formula & symmetry & case & theory & result \\
\hline
tetragonal SrPb₄Se₅ & I4/m & temperature: 600, bands: hse06, doping: 19 & Boltzmann transport at a constant relaxation time (r2SCAN's bands fitted to HSE06's, with spin-orbit coupling) & p-type Seebeck coefficient S (10¹⁹ cm⁻³, 600 K, CRTA) 437 μV K⁻¹; hole conductivity effective mass at 600 K and a carrier concentration of 10¹⁹ cm⁻³ 0.41 mₑ; complexity factor at 600 K under 10¹⁹ cm⁻³ hole doping 6.9; peak thermoelectric power factor (PF) for holes at 600 K with a constant relaxation time of 10 fs 43.1 μW/(cm K²); p-type PF_max (best axis, 600 K, τ = 10 fs) 76.5 μW/(cm K²); peak σS² along the most favourable axis relative to σS² along the least favourable axis at equal p-type doping (600 K) 2.9 \\
rhombohedral Ba₂N & R3̄m & - & optB86b-vdW & E_form -0.6 eV per atom \\
L12 Pd₃Sn & - & - & r²SCAN & magnetic moment 0.0 μ_B/atom \\
Co2AlRh3S8 & R-3m & - & r2SCAN+rVV10 & modulus of elasticity in shear 52 GPa; Young's modulus (Y) 135 GPa \\